| compound | system | method | electron affinity [eV] |
|---|---|---|---|
| perovskite MgGeO3 | (001)-oriented surface, 9.9 Å film | r2SCAN meta-GGA | 4.57 |